Nb2WSi3C6 [P3m1], +2% uniaxial strain along [1-100] by v2-sregTM → density of states within about 0.4 eV of the Fermi level 0.276 states/eV per atom
HfVO4 [P-421m], on the lattice of HfNbO4 by PBEsol → density of states within about 0.4 eV of the Fermi level 0.394 states/eV per atom, spin polarisation near the Fermi level 97.52 %, largest spin moment on one atom 1.012 μB